Calculations on interstitial O in HfZrO4 (space group Pc) (net spin 1 μB at charge -1 and 0 μB at charge -2) with r²SCAN (remark: one charge is never the lowest (negative U)) yield a total mass-weighted distortion ΔQ (-1/-2) of 3.31 amu^½ Å and a maximum displacement of any atom between the q = -1 and q = -2 geometries of 0.30 Å.